formula	space group	system	method	result
Co2NiAl3 intermetallic	P4/mmm	(1 1 0) surface, film 8.0 angstroms in thickness	HSE06	calculated band gap 0.00 eV
Li4TeO5	P-1	Mg substituting for Li (site 2 of 5), 1 in 16	HSE06	calculated widest gap near the Fermi level 4.133 eV; calculated gap between filled and empty levels 0.000 eV
Mn2FeAl3 intermetallic	P4/mmm	(1 1 0) surface, film 4.0 angstroms in thickness	PBEsol	work function 4.56 eV
O2I	P21/c	v_O (q = 0) (site 3 of 4), 24-atom simulation cell	r2SCAN+D3(BJ)	calculated widest gap near the Fermi level 1.909 eV; calculated gap between filled and empty levels 1.909 eV
barium titanium fluoride BaTiF6	-	(11-20) thin film, ~7 Å thick, outermost F replaced by Br	N12-SX	ionization potential 7.89 eV
hafnium vanadium oxide HfVO4	Pmc21	-	LDA	magnetic moment 0.16 μB/atom
Y2In5Sn	Pbam	neutral In-on-Sn antisite, 32-atom cell	HSE06	density of states within about 0.4 eV of the Fermi level 0.359 states/eV per atom
TaVW4 intermetallic	P4/mmm	Ta_W (q = 0) (next to 4 Ta, 1 V and 9 W), 24-atom simulation cell	r²SCAN	density of states within about 0.4 eV of the Fermi level 0.543 states/eV per atom